DFT results

4H-SiC [P6_3mc], N–N defect pair (N_C–N_i), most stable geometry for each charge state by hybrid DFT (HSE06) (remark: the pair may not be bound; not checked against measurements) => ΔV_rel (q = +2, EF = EV) 7.5 Å^3, relaxation volume (charge state +2, electron reservoir at the CBM) 8.2 Å^3, slope of defect formation energy vs. (001) biaxial tensile strain, charge state +2, Fermi level at VBM -262 meV/%, minimum ∂E_form/∂ε over orientations, uniaxial tension along [100] with lateral relaxation, charge state +2, Fermi level at Ev -144 meV/%, maximum strain derivative of the defect formation energy over orientations, uniaxial tension along [100], charge state +2, Fermi level at the VBM -23 meV/%